formula; symmetry; system; method; remark; combined contribution of all hydrogen atoms to the net spin magnetisation [electrons]; combined contribution of all indium atoms to the net spin magnetisation [electrons]; combined contribution of all phosphorus atoms to the net spin magnetisation [electrons]; combined contribution of all silicon atoms to the net spin magnetisation [electrons]
zinc-blende InP; F-43m; Si on In's site next to interstitial H, charge +1, spin 1/2, about C3v symmetry; DD-PBE0 on HSE06 geometries; this charge is never the stable one; 0.15; 0.11; 0.51; 0.24